DFT results

Sb substituting for P in TiP2O6F2 (P-3) (1 in 6) was studied in r2SCAN+D3(BJ), where its lattice parameter a equals 5.116 angstrom, its average of the 4 shortest interatomic distances from the doping site equals 1.849 angstrom and its relative variation of the volume per atom equals 4.311 %.